crystal & case & method & remark & vertical emission energy if radiative (hole capture at charge +1) [eV] & vertical photoionization energy (hole release from charge +2) [eV] \\
\hline
baddeleyite-type hafnium(IV) oxide & C-La pair (C_O–La_Hf), on the O site with 3 Hf neighbours at a mean 2.08 Å, net spin 1 μB at charge +2 and 2 μB at charge +1, in a metastable form at charge +1 & HSE06 hybrid DFT & it has rearranged away from the named sites; one charge is never the lowest (negative U); the host also self-traps holes; such energies were too low in their lab check & 2.95 & 5.06 \\